Computed values

- Zn3MnO4 (space group P3m1, #156): LDA+U, by the generalised Bloch theorem gain of a spin spiral over the lowest collinear order, by the generalised Bloch theorem 10.8 meV per magnetic atom, period of the spin spiral, by the generalised Bloch theorem 5.0 Å